r2SCAN+rVV10 run on wurtzite AlN with Lu on 8.33% of the cation sites, (0001) film at +2% biaxial strain, one quasi-random Al44Lu4N48 cell, single domain (remark: not checked against measurements) finished: piezoelectric stress constant e33 = 2.15 C/m², piezoelectric stress constant e31 = -0.55 C/m², piezoelectric stress constant e15 = -0.17 C/m², effective piezoelectric stress coefficient e31,f of a clamped film = -1.42 C/m²
RPBE run on a single Mo adatom at a close-packed step of Ir(100) (remark: the same calculation in r2SCAN+rVV10 missed its lab check on barriers) finished: diffusion barrier for hops on the terrace above the step = 1.270 eV, barrier to adatom hopping along the ascending step edge, on the lower terrace side = 1.109 eV, step-edge crossing barrier for a downward hop, referenced to the adatom at the upper edge = 1.654 eV, Ehrlich-Schwoebel (ES) barrier, hopping mechanism, as descent saddle minus terrace saddle = 0.612 eV, step-down diffusion barrier via atomic exchange, relative to the upper-edge site = 1.012 eV, ESB for descent by exchange (descent transition state relative to terrace transition state) = -0.030 eV
RPBE//PBE0-D3(BJ) run on the gas-phase reaction Rh2Cl2(CO)4 → 2 RhCl(CO)2 (remark: not checked against measurements) finished: dissociation enthalpy ΔH_diss at 298 K = 161.2 kJ/mol
RPBE//r2SCAN+rVV10 run on clean Si(001)-2×1 with a single Sb atom immediately beneath the site, reaction SiH4(g) → SiH3* + H* (dissociative adsorption) at the two atoms of one dimer (bare Si and bare Si), 2.36 nm² cell (remark: not checked against measurements) finished: reactant adsorption energy (negative if bound) = 0.05 eV, reaction energy from separated reactants to product = -1.45 eV
r2SCAN+rVV10 run on 180° DW on (314̄0) in wurtzite-type GaP, an IDB* with a kink every 3½ cells, whose step moves those kinks, at -3% biaxial strain across the polar axis finished: mean bond distance around Ga atoms in the domain interior = 2.318 Å, mean Ga bond length at the domain wall = 2.307 Å, mean bond length about Ga atoms at the energy maximum along the wall-migration path = 2.304 Å
ωB97M-V/SMD//B3LYP-D4 run on Si-Si bond-breaking attack of OH⁻(aq) on the Si(SiH₃)F₂-SiH₃ cluster model of silicon, 3 further explicit waters, etchant at 1 mol/L, associative path (remark: this method missed its lab check) finished: electronic complexation energy (reactant complex minus separated reactants) = -40.4 kJ/mol, electronic energy of TS1 (Si–O bond formation and 2 H transfers) relative to the separated reactants = -28.2 kJ/mol, Eel(INT1, adduct) − Eel(separated reactants) = -131.5 kJ/mol, relative electronic energy of TS2 (Si–Si scission, separated reactants = 0) = -85.3 kJ/mol, electronic energy of the second intermediate (bond cleaved, new group on the central atom) relative to the separated reactants = -88.5 kJ/mol, relative electronic energy of TS3 (transfer of 2 H, separated reactants = 0) = -66.6 kJ/mol
HSE run on beta-Si3N4 (space group P63/m), interstitial N, charge 0, spin 1/2, about Cs symmetry, nucleus: N with 3 Si at 1.71 to 1.74 Å, 3.7 Å from the atom with the most spin, mean of 2 alike finished: spin-up minus spin-down p occupation in the atom's PAW sphere = 0.014 electrons
r²SCAN run on monoclinic HfO₂ (space group P2₁/c), As on the Hf site, net spin 1 μB at charge -4 and 0 μB at charge -5 (remark: it has rearranged away from the named sites; one charge is never the lowest (negative U); such barriers missed their lab check, and real ones can be far lower) finished: classical barrier to electron trapping by the defect in charge state -4, from configuration-coordinate curves = 0.00 eV, nonradiative electron capture barrier in the Marcus approximation, charge state -4 before capture = 0.00 eV
transition-state theory on r2SCAN+rVV10 run on amorphous WO₃ surface bearing 4.1 OH groups per square nanometer, a model of the native oxide on W metal, reaction [C4H12NSi]H* + MoCl5 → [C4H12NSi]MoCl4* + HCl at a full inhibitor layer of bis(dimethylamino)dimethylsilane (bound by SiMe2(NMe2)2 + 2 H* → SiC4H13N* + C2H7N; 2.0 per nm²), 1.46 nm² cell, gas at 10 Pa (remark: not checked against measurements; one patch of a glass that a learned potential made; other bonds change too; the reference layer relaxed to a lower form; with estimated vibrations) finished: activation energy for reaction out of the adsorbed state from the Arrhenius equation at 400 °C = 0.17 eV, log10 of the pre-exponential factor for the reaction from the adsorbed state in s⁻¹ at 400 °C = 12.7, log10 of the first-order rate constant for reaction of the adsorbed species, in s⁻¹, at 400 °C = 11.4, log10 of the reaction probability at 400 °C = -1.2
HISS run on an N dangling bond (backed by two Si and one Ga) near the interface of Si3N4 on the polar faces of GaN, 1.4 Å into the amorphous Si3N4 from interface 1, the Ga face, (0001), of GaN against Si3N4 (remark: one site in one model; shallow levels aren't counted) finished: stable charge state at the VBM of GaN = 0.00 e, thermodynamically stable charge state at EF = E_CBM in GaN = -1 e
HSE run on defect complex of Mg_In and H near the interface of amorphous HfO₂ on amorphous In₂O₃, 3.0 Å into the amorphous In2O3 from interface 1 (remark: one site in one model; includes a wider rearrangement of the stack; its depth differs with its charge; not checked against measurements) finished: detachment energy of hydrogen as a free atom when the Fermi level lies at the valence band edge of amorphous In₂O₃ = 6.10 eV, E_bind of H (isolated-atom reference, positive = stable against loss of the atom), EF at mid-gap of amorphous In₂O₃ = 5.08 eV
PBE0-D3(BJ)/SMD//B3LYP-D4 run on conversion of HF and Si(OH)₃(GeH₃) to SiF(OH)₃ and GeH₄ in an aqueous medium, undissociated molecules at 1 mol/L in pure water, no explicit solvent (remark: checked against only a few measurements; the continuum hydrates HF too weakly) finished: free-energy change ΔG from reactants to products at 25 °C = -129.1 kJ/mol
optB88-vdW//rev-vdW-DF2 run on MoSi2 (space group I4/mmm), (100) surface, axes: 3.2 × 3.2 × 7.9 Å (remark: not checked against measurements) finished: surface formation energy = 2.6 J m⁻²
PW6B95-D3(BJ)//ωB97X-D3(BJ) run on gas-phase reaction HfCp2Cl2 + SiH(OSiH3)3 → Hf(Si(OSiH3)3)Cp2Cl + HCl, second reactant: a molecular model of a hydride; surface modeled: silica (remark: not checked against measurements) finished: ΔH‡ (298 K, singlet path, vs. separated reactants) = 179.4 kJ/mol
r2SCAN+rVV10 run on rearranged fluorinated rutile TiO₂(110) with F at terminal and bridging sites, after HF adsorption to a coverage of 7.0 nm⁻², 1.15 nm² cell (remark: a rebuilt layer, which a real surface needn't reach; sensitive to the slab's thickness) finished: average Bader charge, before surface modification, on surface Ti atoms that receive 1 added F = 2.39 e, mean QTAIM (Bader) atomic charge of surface Ti in the modified surface, 1 added F attached = 2.41 e, average length of intact back bonds to F and O before modification, for surface Ti that bonds to 1 added F = 1.987 Å, bond distance averaged over the intact back bonds from surface Ti carrying 1 added F to its F and O neighbors, after modification = 1.932 Å
r2SCAN+rVV10 run on unsupported (001) nanosheet comprising 6 cationic layers of orthorhombic Pca21-Hf₀.₅Zr₀.₅O₂, polar axis c, Hf and Zr in alternate planes, at +1.5% biaxial strain, bare, faces named by its polarization as cut (remark: not checked against measurements) finished: bulk energy difference ΔE (equally strained parent crystal minus unstrained monoclinic P21/c) = 61.0 meV per cation
r2SCAN+rVV10 run on amorphous Al2O3 with 7.2 OH per nm², Cl atom (in Cl2Si; bonded to Si; one of 2 alike) of reacted SiCl2 (turned into Cl2HOSi (with OH from the slab, on Al)), coverage 0.90 per nm² (remark: one small patch, and a learned potential made the glass; the surface is metastable, as it has a lower form; other products may be lower) finished: bonded Cl–Si distance = 2.09 Å, height above the topmost non-hydrogen atom of the adsorbate-free surface = 1.0 Å
r2SCAN+rVV10 run on wurtzite AlN doped with Hf (6.25% of cation sites), charge-compensated by cation vacancies (2.08% of cation sites), (0001) film at +1% biaxial strain, one quasi-random Al44Hf3N48 cell finished: effective coordination number of Al = 4.0, average bond length lav of Al = 1.901 Å, effective coordination number of Hf = 4.2, average bond length lav of Hf = 2.055 Å, effective coordination number of N = 3.9, average bond length lav of N = 1.907 Å
RPBE ΔSCF on r2SCAN+rVV10 geometries run on pristine Cu(111), surface Cu atom (bonded to 9 Cu, and to S of the adsorbate; 0.1 Å above the adsorbate-free surface's top heavy atom) beside intact adsorbed EtSH, coverage 1.14 per nm² (remark: its lab check passed, but had no case like this) finished: Fermi-referenced Cu 2p3/2 XPS binding energy calibrated to a single measured peak = 932.80 eV, EB(Cu 2p3/2) − EB(substrate Cu 2p3/2) = -0.01 eV
HSE run on CuAu-ordered Ga₀.₅Al₀.₅As (space group P4̄m2), Pt on the Al site, an ordered alloy finished: ZPL (e⁻ capture at q = 0) = 1.02 eV, E_rel (e⁻ capture at q = 0) = 0.18 eV, average phonon energy for electron capture in charge state 0 = 25 meV, classical nonradiative multiphonon (NMP) barrier for electron capture in charge state 0 = 1.00 eV, peak emission energy Eem for electron capture at charge 0 (if radiative) = 0.84 eV, emission linewidth at room temperature for electron capture by the 0 charge state = 0.23 eV
dielectric-dependent r2SCAN hybrid on r2SCAN geometries run on SiC (space group P6₃mc), Ni on Si's site at the Si core of the basal 90° Shockley partial, 4H polytype, Burgers vector 1/3⟨1-100⟩, line along ⟨11-20⟩, glide plane (0001), core structure: glide set, with the double-period reconstruction, one defect per 12.3 Å of line (remark: the same calculation in r2SCAN missed its lab check in Si) finished: defect–dislocation binding energy for q = -1, positive for attraction = 1.87 eV
DLPNO-CCSD(T)/CBS//B3LYP-D4 plus ωB97M-V/SMD solvation run on aqueous wet-etch step in which water breaks the Si-Br bond of the post-halogen-etch silicon model cluster Si(SiH₃)₃-Br, 3 further explicit waters, in pure water, associative path (remark: this method missed its lab check) finished: ΔGRC relative to isolated reactants (T = 25 °C) = 26.1 kJ/mol, ΔG(INT) vs. separated reactants (adduct, 25 °C) = 21.8 kJ/mol, ΔG‡ of the second TS (Si–Br scission with H transfer, 25 °C) measured from the separated reactants = 31.4 kJ/mol, G(product complex) − G(separated reactants) at 25 °C = 14.1 kJ/mol
DFT-LDA run on (100)-oriented TiO₂/SnO₂ superlattice in the rutile structure, 2 and 1 cation planes in turn, stress-free (remark: not checked against measurements; the rutile cell can't hold a distortion that may lower it) finished: formation energy ΔEf with respect to 0.667 TiO₂ + 0.333 SnO₂, both in the rutile structure = 60.1 meV per formula unit
ωB97X-D3(BJ) run on gaseous Zn(EtCp)2⁻, doublet, rearranged, anion of: bis(ethylcyclopentadienyl)zinc finished: Zn partial atomic charge (Hirshfeld) = 0.26 e, Hirshfeld spin population on the Zn atom = 0.68